DFT results

compound  case  method  remark  result
Si-O bond breaking by H3PO4(aq) plus H3O⁺(aq) in SiO2 modeled as a SiF3-OSiH3 cluster  3 extra explicit H2O, [preassociated etchant] = 1 M, associative mechanism  r2SCAN-D4/SMD//B3LYP-D4  this method missed its lab check  Gibbs free energy of the reactant complex relative to the separated reactants at 25 °C 22.3 kJ mol⁻¹; G(TS1) − G(separated reactants) for Si–O formation at 25 °C 33.3 kJ mol⁻¹; Gibbs free energy of the first intermediate (adduct) relative to the separated reactants at 25 °C 13.7 kJ mol⁻¹; free energy of the hydrogen-transfer transition state TS2 with respect to the isolated reactants at 25 °C 27.7 kJ mol⁻¹; ΔG of the second intermediate vs. separated reactants (adduct, 25 °C) 27.8 kJ mol⁻¹; ΔG(separated reactants → product complex) at 25 °C 25.3 kJ mol⁻¹
splitting of SiF3–CH3 (a cluster mimicking low-k organosilica) at the Si–C bond by NH2O⁻ under aqueous conditions  3 additional explicit H₂O, etchant at 1 mol L⁻¹, associative reaction path  PBE0-D3(BJ)/SMD//B3LYP-D4  this method missed its lab check  Gibbs free energy of the reactant complex relative to the separated reactants at 25 °C 30.7 kJ mol⁻¹; Gibbs free energy of the first transition state (Si-O bond formation and H transfer) relative to the separated reactants at 25 °C 35.3 kJ mol⁻¹; Gibbs free energy of the first intermediate (adduct) relative to the separated reactants at 25 °C -49.4 kJ mol⁻¹; G(TS2) − G(separated reactants) for the Si–O bond-forming and H-transfer step at 25 °C 82.2 kJ mol⁻¹; ΔG of the second intermediate vs. separated reactants (adduct, 25 °C) -9.5 kJ mol⁻¹; Gibbs energy of the third transition state relative to the separated reactants (Si-C breaks and H transfer, 25 °C) 57.0 kJ/mol
the aqueous oxidation of the Si-Si bond of Si(OH)3-SiH3 (a cluster model of silicon) by H2O2  6 further explicit waters, etchant at 1 mol/L, multistep oxidation  LC-ωPBE-D3(BJ)/SMD//B3LYP-D4  this method missed its lab check  Gibbs free energy of the reactant complex relative to the separated reactants at 25 °C 15.1 kJ mol⁻¹; relative Gibbs energy of the intermediate adduct (25 °C, separated reactants taken as zero) 72.5 kJ mol⁻¹; G_rel of TS2 (Si–O formation, Si–Si and O–O scission, 2 × H transfer, 25 °C, zero at isolated reactants) 115.2 kJ mol⁻¹; ΔG(separated reactants → product complex) at 25 °C -525.1 kJ mol⁻¹
aqueous cleavage of the Si-O bond of Si(OH)2-O in the ring Si(OH)2O(Si(OH)2O) (a cluster model of strained SiO2) by H3PO4  3 additional explicit H₂O, etchant at 1 mol L⁻¹, associative reaction path  ωB97M-V/C-PCM//B3LYP-D4  this method missed its lab check  Gibbs free energy of the reactant complex relative to the separated reactants at 25 °C 16.1 kJ mol⁻¹; Gibbs free energy of the first intermediate (adduct) relative to the separated reactants at 25 °C 1.4 kJ mol⁻¹; free energy of the hydrogen-transfer transition state TS2 with respect to the isolated reactants at 25 °C 6.5 kJ mol⁻¹; ΔG of the second intermediate vs. separated reactants (adduct, 25 °C) 6.9 kJ mol⁻¹; Gibbs free energy of the third transition state (Si–O cleavage with 3 H transfers) relative to the separated reactants at 25 °C 18.4 kJ mol⁻¹; ΔG(separated reactants → product complex) at 25 °C -66.4 kJ mol⁻¹